DFT results

crystal  space group  theory  result
Hf2Mg2Sc3  Cmmm, no. 65  r²SCAN  ħω_p 2.44 eV; rms electron group velocity at EF 2.90 ×10⁵ m/s; ρλ 26.2 ×10⁻¹⁶ Ω m²; lowest free-carrier plasma energy 1.79 eV; Drude plasma energy (maximum over directions) 2.85 eV; product of resistivity and electron mean free path along the most favourable axis 22.6 ×10⁻¹⁶ Ω m²
RhCd2F8  C2/m, no. 12  r²SCAN  electron effective mass in a direction tilted 9 degrees from the c axis 8.6 m_e; mn* at 9° to the bc-plane normal 11 m_e; me*[010] 17 m_e
PtMnI6  P-31m, no. 162  r²SCAN+U+rVV10 shifted to the HSE06 gap  refractive index for 589 nm light polarised normal to the c axis 3.17; c-axis refractive index at 589 nm 2.96
FeBaSi3  I4mm, no. 107  r²SCAN  density of states at the Fermi energy 0.53 per eV per atom